formula	space group	case	functional	remark	result
TiNi2Si3 (101)	I4/mmm	film thickness 7.3 Å	r²SCAN+rVV10	-	density of electronic states g(E) within roughly 0.2 eV on either side of the Fermi level 0.454 states/eV per atom
AuSn (100)	Pnma	film thickness 17.3 Å	PBEsol	-	density of electronic states g(E) within roughly 0.2 eV on either side of the Fermi level 0.436 states/eV per atom
Ir3Pt (11-20)	R-3m	film thickness 8.2 Å	PBEsol	-	density of electronic states g(E) within roughly 0.2 eV on either side of the Fermi level 1.233 states/eV per atom
ScNi5Al4	P4/mmm	(110) surface, 6.1 Å film	SG4	-	density of electronic states g(E) within roughly 0.2 eV on either side of the Fermi level 0.602 states/eV per atom
RhCu5	-	(010) film, about 7 Å thick, with Ni for the outermost Cu	HSE12s	-	density of electronic states g(E) within roughly 0.2 eV on either side of the Fermi level 0.244 states/eV per atom; DOS spin polarization near E_F -14.62 %; largest atomic spin magnetic moment 1.051 μ_B
ScZr4Cu (110)	P4/mmm	film thickness 8.9 Å	vdW-DF3-opt1	-	density of electronic states g(E) within roughly 0.2 eV on either side of the Fermi level 1.477 states/eV per atom
La6ZnBi2 (10-10)	P-62m	film thickness 15.0 Å	PBEsol	-	density of electronic states g(E) within roughly 0.2 eV on either side of the Fermi level 1.547 states/eV per atom
Mg8La	-	film, in (110) orientation,, thickness ≈ 14 Å, indexed as {100} in the underlying cubic cell, Cd substituted for the outermost Mg	r2SCAN	-	density of electronic states g(E) within roughly 0.2 eV on either side of the Fermi level 0.479 states/eV per atom
CaY2Cu6 (10-10)	P6/mmm	film thickness 18.8 Å	r²SCAN+SOC	doubtful	density of electronic states g(E) within roughly 0.2 eV on either side of the Fermi level 0.600 states/eV per atom
ZrPtPd2	Cmcm	-	SOGGA	-	density of electronic states g(E) within roughly 0.2 eV on either side of the Fermi level 0.276 states/eV per atom
HfRhAs (10-10)	P-62m	film thickness 17.2 Å	HSE06	-	density of electronic states g(E) within roughly 0.2 eV on either side of the Fermi level 0.308 states/eV per atom
Pd3Ni3Ge2Si (10-10)	P-62m	film thickness 10.7 Å	HSE06	-	density of electronic states g(E) within roughly 0.2 eV on either side of the Fermi level 0.272 states/eV per atom
W4B3	-	film, in (010) orientation,, thickness ≈ 8 Å	PBEsol	-	density of electronic states g(E) within roughly 0.2 eV on either side of the Fermi level 0.571 states/eV per atom
TiTa2Ru5Al2	P4/mmm	-	HISS	-	density of electronic states g(E) within roughly 0.2 eV on either side of the Fermi level 0.140 states/eV per atom
Ir3Si (101)	I4/mcm	film thickness 8.7 Å	vdW-DF2	-	density of electronic states g(E) within roughly 0.2 eV on either side of the Fermi level 0.806 states/eV per atom
La2CoSi	R3m	-	MVS	-	density of electronic states g(E) within roughly 0.2 eV on either side of the Fermi level 0.980 states/eV per atom; mean Fermi speed 2.248 10⁵ m/s
BaVNiAs2	I-4m2	-	PBEsol	-	density of electronic states g(E) within roughly 0.2 eV on either side of the Fermi level 0.497 states/eV per atom; DOS spin polarization near E_F 64.14 %; isotropic shear modulus μ (Hill approximation) 38.46 GPa; Young's modulus E in the Hill approximation 98.18 GPa; c11 132.1 GPa; c12 45.23 GPa
Pt2AuZn7 (11-20)	P3m1	film thickness 8.5 Å	vdW-DF3-opt1	-	density of electronic states g(E) within roughly 0.2 eV on either side of the Fermi level 0.343 states/eV per atom
YAgCuIn (110)	F-43m	film thickness 7.1 Å	LDA	-	density of electronic states g(E) within roughly 0.2 eV on either side of the Fermi level 0.705 states/eV per atom
Rh2NiZn3 (10-10)	P-3m1	film thickness 3.6 Å	HSE06	-	density of electronic states g(E) within roughly 0.2 eV on either side of the Fermi level 0.368 states/eV per atom
TiRhAs (10-10)	P-62m	film thickness 5.6 Å	HSE06	-	density of electronic states g(E) within roughly 0.2 eV on either side of the Fermi level 0.807 states/eV per atom
LaPtAuSi2	P4/nmm	(100) surface, 8.6 Å film	r2SCAN	-	density of electronic states g(E) within roughly 0.2 eV on either side of the Fermi level 0.539 states/eV per atom
Sr3Al2SnGe (100)	Imm2	film thickness 6.5 Å	r2SCAN	-	density of electronic states g(E) within roughly 0.2 eV on either side of the Fermi level 0.595 states/eV per atom
Pd6SnSb2 (10-10)	P-62m	film thickness 19.3 Å	r²SCAN+SOC	-	density of electronic states g(E) within roughly 0.2 eV on either side of the Fermi level 0.352 states/eV per atom